DFT results

When LaAu4AgGa2 (space group R-3m) is calculated with DFT (r2SCAN), the near-Fermi-level density of states (DOS, window half-width ≈ 0.4 eV) is 0.333 states/eV per atom.
We ran DFT (r2SCAN) on Cu2LaSbO2SSe (space group Imm2) and found that its directional harmonic mean hole mass ⟨1/mh*⟩⁻¹ is 1.135 m₀ and its ΔE_mix vs. P4mm Cu2Sb2O2SSe and P4mm Cu2La2O2SSe is -52.56 meV/atom.
When Li substituting for Sn (site 1 of 7) in CdSn7O8 (space group P4mm) (1 in 14) is calculated with r²SCAN+rVV10, the near-Fermi-level density of states (DOS, window half-width ≈ 0.4 eV) is 0.144 states/eV per atom.
When a Cu atom occupying a Ni lattice site (next to 1 Co and 11 Ni) in CoNi8 (space group I4/mmm) (1 out of 24) is calculated with DFT (PBEsol), the near-Fermi-level density of states (DOS, window half-width ≈ 0.4 eV) is 1.373 states/eV per atom, the spin polarization ratio near the Fermi energy is -66.39 %, the net magnetic moment of the simulation cell (spin only) is 18.86 μ_B and the maximum local spin moment is 1.794 μ_B.